DFT (PBE) run on 6H-ZnS in P63mc, started as P63mc (form 2) finished: energy relative to the P63mc (form 1) structure = -0.51 meV/atom
DFT (r2SCAN) run on moissanite-6H (carborundum), started as P63mc (form 2) (remark: doubtful: it includes the strain energy of another functional's geometry) finished: energy relative to the P63mc (form 1) structure = -0.10 meV/atom